DFT results

1. Br₂I₄NpTl₂ [C2/m]: DFT-HSE06 calculated minimum vertical gap between the valence and conduction bands 2.35 eV